DFT results

* Mn4CrS8 in R-3m: hybrid DFT (HSE06) calculated band gap 0.00 eV
* RbUO3 in Pm-3m: hybrid DFT (HSE06) calculated band gap 3.74 eV
* Rb3Mn2Cl2F5 in I4/mmm: hybrid DFT (HSE06) calculated band gap 5.60 eV
* MgZrN2 in Pnma, #62: hybrid DFT (HSE06) calculated band gap 2.42 eV
* Ba2Pu2O7 in Imma, #74: DFT (r2SCAN) calculated band gap 0.96 eV
* Na2RhF8 in C2/m, #12: hybrid DFT (HSE06) calculated band gap 2.16 eV
* Rb2TeI4 in I4/mmm: hybrid DFT (HSE06) calculated band gap 2.24 eV
* Nd3MnAlS7 in P6_3, #173: hybrid DFT (HSE06) (remark: 4f levels left out) calculated band gap 2.88 eV